Computed values

At the r2SCAN level, ZnInGa₅ (P4/mmm, No. 123) shows a CIE L* of 95, an a* (CIELAB colour) of 0.00, a color parameter b* of 1 and a C* value in CIELAB color space of 1.
According to r2SCAN, CaIrN (P4₂/mmc, No. 131) has a CIE L* of 72, an a* (CIELAB colour) of 18, a color parameter b* of -10 and a C* value in CIELAB color space of 20.
According to r2SCAN, Y₂CuAu₃Si₄ (P4̄m2, No. 115) has a CIE L* of 79, an a* (CIELAB colour) of -1, a color parameter b* of 2 and a C* value in CIELAB color space of 2.
According to r2SCAN, Sc₃PtAu₂ (P4/mmm, No. 123) has a CIE L* of 67, an a* (CIELAB colour) of 13, a color parameter b* of 23 and a C* value in CIELAB color space of 26.
According to r2SCAN, Mn₅Fe₃ (Cmmm, No. 65) has a CIE L* of 83, an a* (CIELAB colour) of 0.00, a color parameter b* of 7 and a C* value in CIELAB color space of 7.
At the r2SCAN level, NiIr₃ (I4/mmm, No. 139) shows a CIE L* of 89, an a* (CIELAB colour) of 0.00, a color parameter b* of 1 and a C* value in CIELAB color space of 1.
At the r2SCAN level, ordered Zr₃In₀.₅Ga₀.₅ (P4/mmm, No. 123) shows a CIE L* of 80, an a* (CIELAB colour) of -1, a color parameter b* of 1 and a C* value in CIELAB color space of 2.
At the r2SCAN level, Rh₂ZrGa (I4/mmm, No. 139) shows a CIE L* of 75, an a* (CIELAB colour) of -2, a color parameter b* of 0.00 and a C* value in CIELAB color space of 2.
At the r2SCAN level, Ca₂Mg₄Zn₃ (C2/m, No. 12) shows a CIE L* of 91, an a* (CIELAB colour) of -1, a color parameter b* of 2 and a C* value in CIELAB color space of 2.
According to r2SCAN, NbW₄Mo (C2/m, No. 12) has a CIE L* of 80, an a* (CIELAB colour) of 1, a color parameter b* of 2 and a C* value in CIELAB color space of 3.
At the r2SCAN level, Y6PtCu2 (Immm) shows a CIE L* of 81, an a* (CIELAB colour) of -2, a color parameter b* of 3 and a C* value in CIELAB color space of 3.
At the r2SCAN level, Hf4Rh12P (Im-3m) shows a CIE L* of 78, an a* (CIELAB colour) of -3, a color parameter b* of -3 and a C* value in CIELAB color space of 4.
At the r2SCAN level, Sr₂Au₃Zn₄In (P4̄m2, No. 115) shows a CIE L* of 88, an a* (CIELAB colour) of -1, a color parameter b* of 4 and a C* value in CIELAB color space of 5.
According to r2SCAN, MoCoB (Pnma, No. 62) has a CIE L* of 82, an a* (CIELAB colour) of 1, a color parameter b* of 4 and a C* value in CIELAB color space of 4.
At the r2SCAN level, Mg5Rh2Ag (Pbam) shows a CIE L* of 77, an a* (CIELAB colour) of 2, a color parameter b* of -1 and a C* value in CIELAB color space of 2.
At the r2SCAN level, Sr3Zn3Ga8 (C2/m) shows a CIE L* of 84, an a* (CIELAB colour) of 1, a color parameter b* of 4 and a C* value in CIELAB color space of 4.